{"compound": "CaZr8Mo4Sn3B20", "space_group": "#166", "system": "(0001) surface plane", "method": "the study of adsorption in HSE06+D4 (starting from r²SCAN's structures)", "H adsorption energy (HSE06+D4) [eV]": 0.47, "ΔE_ads(CO) at the HSE06-D4 level [eV]": -0.57, "E_ads(H) − E_ads(CO) (HSE06+D4) [eV]": 1.03}